{"compound": "monoclinic Bi₂Se₃", "space_group": "C2/m, No. 12", "system": "substitutional fluorine on the selenium site, site 4i at 0.43 0 0.14", "method": "DD-RSH-CAM", "transition level above valence band (+1/0) [eV]": 0.80, "transition level below conduction band (+1/0) [eV]": 0.00}
{"compound": "anatase TiO₂", "space_group": "I4₁/amd, No. 141", "system": "substitutional lanthanum on the titanium site", "method": "r²SCAN with HSE06 band edges", "emission width at 300 K (electron capture at charge 0) [eV]": 0.72}